r²SCAN predicts that trigonal ordered Mg<sub>0.5</sub>Cd<sub>0.5</sub>S<sub>0.5</sub>Se<sub>0.5</sub> (P3m1, #156) ((0001) biaxial strain, ε = +3%) (remark: without LO-TO splitting) has a highest optical phonon frequency at Γ of 321 cm^-1.